Simulation summary

| formula | symmetry | functional | result |
|---|---|---|---|
| Cs2MnCl4Br2 | I4/mmm | BLYP | net moment 0.33 μB/atom |
| tetragonal Hf4Ge4Se3S | I4mm | DFT (LDA) | energy of formation -1.10 eV/atom |